Simulation summary

Formula  Symmetry  Case  Functional  net magnetic moment μ [μ_B/atom]
WCo3  P-6m2  -  LDA  0.8
Rb4IrS4  C2/m  on the lattice of Cs4IrS4  PBEsol  0.3
Co2Ga2Se5  P-3m1  at 3 GPa  optB88-vdW  0.2
Mn4Pt2CuAu  C222  -  BEEF-vdW  0.0